Calculated properties

## Mo1 Se8 Ta2 W1 (P1), S_Se defect (site 7 of 8), 1 in 16
r2SCAN+rVV10 results
ΔE_sub: -0.66 eV